Calculated properties

r2SCAN+rVV10 predicts that an S atom (bonded to H and C, and to Zr of the surface; donating an H bond to O) of intact adsorbed EtSH on hydroxylated monoclinic ZrO2(-111), with 4.5 bridging OH per nm² (coverage 0.75 per nm²) (remark: at best metastable, as a reacted form is lower) has an interatomic distance between bonded S and H atoms of 1.36 Å, an interatomic distance between bonded S and C atoms of 1.83 Å, a S–Zr(surf) bond length of 2.90 Å, a H···O distance of the donated hydrogen bond of 2.08 Å and a vertical distance above the highest heavy atom of the adsorbate-free surface of 1.2 Å. r2SCAN+rVV10 predicts that an S atom (in SH; bonded to H, and to Mg of the surface; accepting an H bond from O) of reacted H2S (split into SH (on Mg) and H (on O)) on bare, unpassivated (100) MgO (coverage = 0.71/nm2) (remark: other products may be lower) has an interatomic distance between bonded S and H atoms of 1.34 Å, a S–Mg(surf) bond length of 2.57 Å, an acceptor···H separation in the H bond accepted from O–H of 1.97 Å and a vertical distance above the highest heavy atom of the adsorbate-free surface of 2.5 Å. r2SCAN+rVV10 gives an S atom (bonded to H and C, and to Al of the surface) of intact adsorbed MeSH on clean α-Al2O3(0001) (coverage = 0.73/nm2) an interatomic distance between bonded S and H atoms of 1.35 Å, an interatomic distance between bonded S and C atoms of 1.82 Å, a S–Al(surf) bond length of 2.40 Å and a vertical distance above the highest heavy atom of the adsorbate-free surface of 2.7 Å. r2SCAN+rVV10 predicts that an S atom (bonded to 2 H, and to Ni of the surface) of intact adsorbed H2S on bare, unpassivated (110) NiAl (coverage = 1.08/nm2) has an interatomic distance between bonded S and H atoms of 1.35 Å, a S–Ni(surf) bond length of 2.26 Å and a vertical distance above the highest heavy atom of the adsorbate-free surface of 2.3 Å. r2SCAN+rVV10 gives an S atom (in SH; bonded to H, and to 3 Ru of the surface) of the adsorbed product of the step H2S → SH* + H* (H2S dissociates at a bond to H) on O-precovered Ru(0001) (0.25 ML, hcp sites, 2×2) (coverage = 0.99/nm2) (remark: the product may have lower forms) an interatomic distance between bonded S and H atoms of 1.42 Å, a shortest adsorbate–surface S–Ru distance of 2.35 Å, a d_max(S–Ru) to the surface of 2.59 Å and a vertical distance above the highest heavy atom of the adsorbate-free surface of 0.7 Å. r2SCAN+rVV10 gives an S atom (bonded to H and C, and to Co of the surface) of intact adsorbed BuSH on bare CoSi2(111), ending in a Si-Co-Si trilayer (coverage 0.91 per nm²) an interatomic distance between bonded S and H atoms of 1.36 Å, an interatomic distance between bonded S and C atoms of 1.85 Å, a S–Co(surf) bond length of 2.25 Å and a vertical distance above the highest heavy atom of the adsorbate-free surface of 1.9 Å. r2SCAN+rVV10 predicts that an S atom (bonded to 2 H) of gaseous hydrogen sulfide (H2S) (free gas-phase molecule) has an interatomic distance between bonded S and H atoms of 1.34 Å. r2SCAN+rVV10 predicts that an S atom (in a molecule with no bond to the surface; bonded to H and C; accepting an H bond from O) of intact adsorbed HexSH on α-cristobalite SiO2(101) surface with 4.9 single silanol groups per nm² (coverage = 0.61/nm2) has an interatomic distance between bonded S and H atoms of 1.34 Å, an interatomic distance between bonded S and C atoms of 1.83 Å, an acceptor···H separation in the H bond accepted from O–H of 2.22 Å and a vertical distance above the highest heavy atom of the adsorbate-free surface of 2.0 Å. r2SCAN+rVV10 gives an S atom (bonded to H and C, and to Hf of the surface; donating an H bond to O) of intact adsorbed EtSH on bare monoclinic HfO2(-111) (coverage 0.76 per nm²) (remark: at best metastable, as a reacted form is lower) an interatomic distance between bonded S and H atoms of 1.38 Å, an interatomic distance between bonded S and C atoms of 1.83 Å, a S–Hf(surf) bond length of 2.78 Å, a H···O distance of the donated hydrogen bond of 1.84 Å and a vertical distance above the highest heavy atom of the adsorbate-free surface of 1.6 Å.